HSE06 gives N on O's site in amorphous In-Ga-Zn oxide (In:Ga:Zn = 1:1:2) (mean over 3 sites with 1 In + 1 Ga + 2 Zn around the defect's anion, Fermi level at the conduction band minimum, against ½N2 and ½O2) (remark: a learned potential made the glass; not checked against measurements, and a related check on crystals missed; a single hole may be bound too weakly) a formation energy (charge 0) of 4.78 eV. PBEsol on r2SCAN geometries predicts that Mo diffusing by the vacancy mechanism in HfN [Fm3̄m, No. 225] (replacing hafnium, with a hafnium-site vacancy as its partner) (remark: not checked against measurements) has a solute-vacancy binding energy (positive if they attract) of 0.14 eV. r2SCAN predicts that an extra Rh atom in amorphous HfO2 (charge +3, Fermi level at mid-gap, mean over cells' lowest sites) (remark: not checked against measurements; a learned potential made the glass; the glass settled further in some cells) has a solution energy (against bulk Rh) of 3.42 eV and a solution energy (against a free Rh atom) of -1.99 eV. RPBE//rev-vdW-DF2 predicts that the H-transfer step from adsorbed C₂H₅ to the Rh(211) surface, C₂H₅* → CH₃CH* + H* has an activation barrier from the adsorbed reactant of 0.33 eV. rev-vdW-DF2//r2SCAN+rVV10 gives the reaction Cl* + H* → HCl(g) (recombinative desorption) at the two atoms of one dimer (Si-Cl and Si-H) on otherwise clean 2×1-reconstructed Si(001) with one Sb atom at the closest like top site that shares no bond with the site (surface cell area 2.36 nm²) (remark: r2SCAN+rVV10 missed its lab check on barriers; the saddle may be that of another motion) an activation barrier of 2.45 eV, a reverse barrier (from the adsorbed products) of 0.03 eV and an overall barrier (largest rise from any state to a later one, desorption included) of 2.71 eV. r2SCAN predicts that AlNb₂C MAX phase (remark: not checked against measurements) has a share of the Fermi surface area (open sheets) of 100 %. r2SCAN + a Boltzmann-Landauer line model predicts that a polycrystalline fluorite NiSi2 interconnect line with a 0.5 nm nonconducting liner (aspect ratio 2, 295 K, diffuse walls, grain length = line width) (remark: not checked against measurements; some of the line model's inputs missed their lab checks; the comparison may favor copper; the grain boundaries' resistance may not be converged) has a ratio of its resistance to that of a Cu line with a 2 nm liner (10 nm wide trench) of 3.52, a ratio of its resistance to that of a Cu line with a 2 nm liner (20 nm wide trench) of 5.41 and a ratio of its resistance to that of a Cu line with a 2 nm liner (50 nm wide trench) of 6.54. r2SCAN+rVV10 gives the reaction O-H* + Ge2H6 → O-GeH2(GeH3)* + H2 on amorphous Si₂N₂O (1.7 NH₂/nm², 3.4 OH/nm², 3.4 NH/nm²) (1.18 nm² surface unit cell) (remark: not checked against measurements; its edge-sharing tetrahedra may be unusually reactive; one patch of a glass that a learned potential made; the slab has a lower form) a reaction energy (from the separated reactants to the adsorbed products) of -0.30 eV, a reaction energy (from the separated reactants to the separated products) of -0.25 eV, a reaction energy (from the separated reactants to the separated products, with the surface annealed) of -0.36 eV and a desorption energy of the gaseous product of 0.05 eV. transition-state theory on ωB97M-V//r2SCAN+rVV10 gives the reaction C5H15N2Si* + H* → CH4 + C4H12N2Si* at a full inhibitor layer of tris(dimethylamino)(methyl)silane (bound by SiMe(NMe2)3 + H* → SiC5H15N2* + C2H7N; 1.4 per nm²) on a-SiO₂ with a surface OH coverage of 4.1 per nm² (1.45 nm² surface unit cell) (remark: r2SCAN+rVV10 missed its lab check on layers' densities and losses; one patch of a glass that a learned potential made; the saddle may be that of another motion; the slab has a lower form) a Arrhenius activation energy of the forward reaction (250 °C) of 2.74 eV, a log10 of the rate constant of the forward reaction in s⁻¹ (250 °C) of -12.3 and a log10 of the reverse rate constant in s⁻¹ (250 °C) of -18.3. RPBE//r2SCAN+rVV10 predicts that the etch step (*Si)2Ge(OH)2 + H2O(g) + H2O(g) → (*Si)Ge(OH)3 + *SiH + H2O(g) (H2O breaking the Ge-Si back bond, with a second H2O as the proton's relay; once the site has reacted with 1 H2O) on Si₀.₅Ge₀.₅(100)-2×1 with one H saturating the dangling bond of each dimer atom (at the Ge atom initially bonded to two O (1.79, 1.81 Å) and two Si (2.40, 2.41 Å), 2.40 Å bond cleaved, 1.22 nm² surface cell) (remark: r2SCAN+rVV10 missed its lab check on barriers; one random arrangement of the alloy) has an activation barrier (from the adsorbed state) of 2.50 eV, a transition-state energy (relative to the separated reactants) of 2.06 eV and a reverse barrier (from the adsorbed products) of 1.66 eV. LAK on r2SCAN+rVV10 geometries predicts that 2H-WSe₂ (space group P63/mmc) with As replacing 2.08% of the Se atoms (6.7×10²⁰ cm⁻³) (bulk layered host at its undoped r2SCAN+rVV10 lattice constants, regularly spaced neutral dopants, without spin-orbit effects) (remark: not checked against measurements) has an energy of the conduction valley at 0.25 of the way from K to H relative to the band edge (undoped host) of 0.262 eV, a change on doping in the energy of the conduction valley at 0.25 of the way from K to H relative to the band edge of -0.002 eV, a depth of the valence valley at K below the valence band edge (undoped host) of 0.222 eV and a change on doping in the depth of the valence valley at K below the valence band edge of -0.016 eV. DD-r2SCAN predicts that interstitial Ru in diamond-cubic Ge [Fd-3m] (in the lowest form on its migration path) (remark: the same calculation in r2SCAN missed its lab check) has a relaxation volume (charge 0) of 8.4 Å³. ωB97M-V//ωB97X-D3(BJ) predicts that gaseous Ru(Me-amd)(CO) (name: carbonyl(N,N'-dimethylacetamidinato)ruthenium) has a Ru 4d share of the extra electron's orbital in the relaxed anion of 77 %, a Ru 5s share of the extra electron's orbital in the relaxed anion of 21 % and a root-mean-square radius of the extra electron's orbital in the relaxed anion of 1.4 Å. transition-state theory on r2SCAN+rVV10 predicts that the reaction Hf(NMe2)4 → C8H23HfN4* + H* (by C-H scission; Hf(NMe2)4 = tetrakis(dimethylamido)hafnium) at a full inhibitor layer of (diethylamino)trimethylsilane (bound by SiMe3(NEt2) → SiC7H18N* + ½ H2; 2.0 per nm²) on clean W(110) (10 Pa gas pressure, 1.48 nm² cell) (remark: not checked against measurements; an unconfirmed saddle; assumes that the H is carried off; the inhibitors move aside, over an unknown barrier; with estimated vibrations) has a log10 of the net rate per site in s⁻¹, ignoring competing reactions (150 °C) of -13.1, a log10 of the net rate per site in s⁻¹, ignoring competing reactions (250 °C) of -11.9 and a log10 of the net rate per site in s⁻¹, ignoring competing reactions (350 °C) of -11.1. r2SCAN with semicore states gives a Ga atom (bonded to 5 O at 1.86 to 2.09 Å) in amorphous InGaZnO4 of low density (5.24 g/cm³) (defect-free, quenched sample 3) (remark: such values missed their lab check; a learned potential made the glass) a quadrupole coupling C_Q of ⁷¹Ga of -11.1 MHz. a collision-limit estimate on ωB97M-V//PBE0-D3(BJ) gives the gas-phase reaction Ti(NMe2)3(acac) → Ti(NMe2)2(acac) + NMe2 (acac: acetylacetonato) (remark: not checked against measurements) a log10 of an upper bound on the high-pressure rate constant in s⁻¹ (200 °C) of -8.1, a log10 of an upper bound on the high-pressure rate constant in s⁻¹ (300 °C) of -3.2 and a log10 of an upper bound on the high-pressure rate constant in s⁻¹ (400 °C) of 0.2. HSE06 predicts that Cl on C's site next to a vacancy of C in 4H-SiC [P63mc] (on the quasi-cubic site of C and the quasi-cubic site of C, net spin 0 μB at charge +3 and 1 μB at charge +2, in a metastable form at charge +3) has a transition level above valence band (+3/+2) of 0.98 eV and a transition level below conduction band (+3/+2) of 2.16 eV. scalar-relativistic CCSD(T) predicts that a single gas-phase pair of neutral Se and In atoms (most stable electronic state found, E = 0 for the dissociated atoms) (remark: not checked against measurements) has an interaction energy (1 Å apart) of 188.3 eV, an interaction energy (1.1 Å apart) of 118.0 eV, an interaction energy (1.2 Å apart) of 75.28 eV, an interaction energy (1.3 Å apart) of 48.50 eV, an interaction energy (1.4 Å apart) of 31.13 eV and an interaction energy (1.5 Å apart) of 19.57 eV. r2SCAN gives Sn on Ta's site in amorphous Ta50Si20N30 (mean over sites) (remark: not checked against measurements; a learned potential made the glass; some hops end in hardly any well; sites were chosen for an easy hop of the host's atom) a barrier to hop into a neighbouring Ta vacancy of 0.67 eV and an activation energy of the vacancy hop relative to Ta's own (barrier difference less binding) of -1.68 eV. RPBE on rescaled rev-vdW-DF2 geometries predicts that the W_Ir defect 0.8 Å beneath the Si-terminated (011) surface of IrSi (crystal axes b, a, c in order of increasing length) (remark: the same calculation in rev-vdW-DF2 missed its lab check on pure metals) has a substitution energy (W taken from solid W, Ir returned to solid Ir) of 1.98 eV and a segregation energy (from the like site 3.5 Å deep, negative if this site is favored) of 0.30 eV. r2SCAN+rVV10 predicts that Pca2₁ ZrO₂ with 6.25% Ge on the cation sites ((111) film under +1% biaxial strain, one quasirandom Zr₃₀Ge₂O₆₄ supercell, lowest of the unconstrained polarization-reversal paths found, 32 f.u. reversed) (remark: not checked against measurements; the path passes a structure below both polar states) has a switching barrier of 4.9 meV per formula unit. RPBE//r2SCAN+rVV10 gives the reaction Mg* + 2 Cl* + H2(g) → Mg vacancy + MgHCl(g) + HCl(g) at a top Mg atom (originally bonded to 5 Cl) on MgCl2(10-14) (1.56 nm² cell) (remark: r2SCAN+rVV10 missed its lab check on which materials etch) an overall reaction energy per atom removed of 3.70 eV. B3LYP-D4/C-PCM with no outer waters gives aqueous [RuF(OH)4(H2O)]⁻ (octahedral, triplet) a bond length from Ru to F of 1.974 Å, a shortest bond length from Ru to hydroxide of 1.936 Å, a longest bond length from Ru to hydroxide of 1.990 Å and a bond length from Ru to water of 2.163 Å. PBEsol (partly with r2SCAN force constants) + T-matrix and Boltzmann transport gives a W-for-Ga substitution (WGa) in GaP (+1 charge state with 2 unpaired e⁻, excluding scattering by free carriers) (remark: the same calculation in r2SCAN missed its lab check on dopants that give free carriers; the defect's scattering is probably a little low; leaves out scattering by the defect's spin or reorientation; from a small supercell, whose images affect the defect strongly) a lattice thermal conductivity at 300 K (1e17 defects/cm³) of 96.3 W/(m K), a lattice thermal conductivity at 300 K (1e18 defects/cm³) of 91.0 W/(m K), a lattice thermal conductivity at 300 K (1e19 defects/cm³) of 67.5 W/(m K), a lattice thermal conductivity at 300 K (1e20 defects/cm³) of 33.4 W/(m K) and a lattice thermal conductivity at 300 K (1e21 defects/cm³) of 12.9 W/(m K). HSE06 on r2SCAN+rVV10 geometries gives the nonpolar orthorhombic Pbcn polymorph of HfO₂ at an Ti cation fraction of 3.12% (fully relaxed Hf₃₁TiO₆₄ supercell, one special quasi-random structure) (remark: not checked against measurements) a calculated band gap (counting any defect levels) of 5.30 eV. optB88-vdW//rev-vdW-DF2 gives SiH₃I_ads → SiH₃_ads + I_ads on silicon-terminated NbSi₂(101̄2) (remark: not checked against measurements) a reaction energy (each species adsorbed separately) of -1.35 eV. r2SCAN+rVV10 gives monolayer MoS2, after adsorbing 2.9 F per nm² (1.40 nm² cell) (remark: a rebuilt layer, which a real surface needn't reach; from a provisional projection; its electronic state is in doubt) a mean F-Mo ICOHP (added F bonded to 1 Mo) of -5.66 eV and a mean F-Mo bond order ICOBI (added F bonded to 1 Mo) of 0.73. PW6B95-D3(BJ)//ωB97X-D3(BJ) predicts that the gas-phase protolysis TaCl5 + N2H4 → Ta(NH2NH)Cl4 + HCl (remark: the same calculation in ωB97M-V missed its lab check on activation energies) has a transition-state enthalpy at 298 K (relative to the separated reactants, singlet path, step 1 of 2) of -7.7 kJ/mol. r2SCAN+rVV10//rev-vdW-DF2 gives the H-transfer step from adsorbed HCO to the Ir(211) surface, HCO* → CO* + H* (remark: not checked against measurements) a reaction energy (each species adsorbed separately) of -1.26 eV. rev-vdW-DF2 gives CHNH₂(a) → NH₂(a) + CH(a) on the molybdenum (321) surface (remark: not checked against measurements) a reaction energy (each species adsorbed separately) of -1.68 eV. DD-r2SCAN predicts that N on O's site next to a vacancy of O in rutile SnO2 [P42/mnm] (in its lowest form at each charge) (remark: not checked against measurements) has a relaxation volume (charge +2, Fermi level at the valence band top) of 3.7 Å³ and a relaxation volume (charge +2, Fermi level at the conduction band bottom) of 20.9 Å³. r2SCAN on HSE06 geometries predicts that a N-for-O substitution (NO) in MgO (charge +2, spin 1/2, about C2v symmetry, nucleus: N with 1 O at 1.46 Å and 4 Mg at 1.98 to 2.33 Å, part of the defect and with the most spin) (remark: this charge is never the stable one; in a test radical the isotropic part was over 25% off the all-electron value) has an isotropic ¹⁴N hyperfine coupling a of 46.2 MHz and an axial ¹⁴N hyperfine coupling b (A∥ = a + 2b) of 37.9 MHz.